Calculated properties

amorphous Ga-Zn oxide (Ga:Zn = 5:1), Ga atom (bonded to 5 O; to 6 O without the defect; 1.98 Å from the defect) at an O vacancy (charge +2; the missing O was bonded to 3 Ga; nearest metals Ga at 2.0 Å, Ga at 2.1 Å, Ga at 2.7 Å, Ga at 2.9 Å and Ga at 3.3 Å) / DFT (r2SCAN) (remark: such values missed their lab check; a learned potential made the glass; includes a lasting rearrangement of the glass) / quadrupole coupling C_Q of ⁷¹Ga: -17.4 MHz / field-gradient asymmetry η: 0.71
amorphous InGaO_x (In/Ga = 1/5), Ga atom (bonded to 5 O; 2.44 Å from the defect) at interstitial H (charge -1; as a hydroxyl; nearest metals Ga at 2.4 Å, Ga at 2.5 Å, Ga at 2.5 Å, Ga at 2.7 Å and Ga at 2.8 Å) / DFT (r2SCAN) (remark: such values missed their lab check; a learned potential made the glass; metals trap two of the electrons, and in HSE06 such forms are almost never as stable as charge +1) / quadrupole coupling C_Q of ⁷¹Ga: -25.5 MHz / field-gradient asymmetry η: 0.47